First-principles data

crystal; space group; case; theory; remark; result
ionizing collision of an electron with a free TiF4 molecule producing TiF3 + F⁺ + 2e; -; -; ωB97M-V//ωB97X-D3(BJ); not checked against measurements; thermochemical threshold at 0 K 23.00 eV
elementary step MoO2(NH2)Cl2* → MoO2(NH)Cl2* + H* on β-Mo2N(001) (Mo/N termination); -; -; optB88-vdW//rev-vdW-DF2; this method puts whole depositions too far uphill; ΔE_rxn (species adsorbed separately) 0.51 eV
gaseous GeH2(iPr)⁺; -; singlet, cation of: dihydrido(isopropyl)germanium; ωB97X-D3(BJ); -; "Hirshfeld partial charge on germanium 0.63 e; Hirshfeld charge of each terminal hydrogen attached directly to the central germanium 0.02 e; iPr group charge (Hirshfeld) 0.34 e"
MnP-type NiSi; Pnma; Pt migration by the vacancy mechanism, path: the lowest for long-range travel along one line, on Ni's site, paired with a vacancy of Ni; PBEsol; "a rival form or path lies close; not checked against measurements"; "migration volume (positive if pressure raises the barrier) 3.1 Å3; strain derivative of the migration barrier for biaxial strain in the (001) plane (tensile positive) -18 meV/%; strain coefficient of the migration energy under uniaxial tension along [100] 22 meV/%"
otherwise clean Si(001)-2×1; -; "reaction SiH2Cl* → SiH2* + Cl* (decomposition of an adsorbed fragment; the group's Cl moves to a surface Si atom that is two bonds from its site, and its Si atom bonds to a surface Si atom that is bonded to its site) at neighbouring atoms of two dimers in one row (Si-SiH2Cl and Si-Cl), 2.36 nm² cell"; r2SCAN+rVV10; its electronic state is in doubt; "length of the newly formed Cl-Si bond in the product 2.08 angstrom; interatomic distance of the newly created Si-Si bond in the reaction product 2.32 angstrom"
dissociative attachment process e + MoSCl3 → Cl⁻ + MoSCl2 in the gas phase; -; -; CCSD(T)//ωB97X-D3(BJ); "not checked against measurements; some of this molecule's thresholds have a large triples correction"; thermochemical threshold at 0 K -0.17 eV
gaseous MoO2(acac); -; name: (acetylacetonato)dioxomolybdenum; ωB97M-V//ωB97X-D3(BJ); a ground state's spin is unsure; "C 2p character of the excess-electron orbital in the relaxed anion 64 %; O 2p character of the excess-electron orbital in the relaxed anion 21 %; H 1s character of the excess-electron orbital in the relaxed anion 8 %; √⟨r²⟩ of the excess-electron orbital at the anion's equilibrium structure 2.1 angstrom"
clean copper (111) surface; -; "reaction tBuCOOH → C5H9O2* + H* (by C-H scission; tBuCOOH = pivalic acid), 0.88 nm² supercell, gas pressure 10 Pa"; transition-state theory on optB88-vdW//r2SCAN+rVV10; "r2SCAN+rVV10 missed its lab check on sticking probabilities; with estimated vibrations"; decadic logarithm of the rate coefficient in s⁻¹ for reaction out of the adsorbed state at 250 °C -2.4